a mean-field microkinetic model on optB88-vdW//rev-vdW-DF2 (worse than guessing on published processes) predicts that Ru thermal ALD on Ru(10-15) with Ru(dmpd)2 as precursor and HCOOH as co-reactant (doses: 10 Pa for 2 s then 100 Pa for 10 s, with 5 s purges, dmpd: 2,4-dimethylpentadienyl) (remark: this model missed its lab check; every site acts as a step edge in the model; the precursor already loosens a ligand as it lands; the model has no sink for the precursor's carbon, so any that stays limits growth; self-limited growth) has a net Ru growth per cycle (200 °C) of 0.31 atoms/nm², a net Ru growth per cycle (300 °C) of 3.0 atoms/nm² and a net Ru growth per cycle (400 °C) of 1.9 atoms/nm².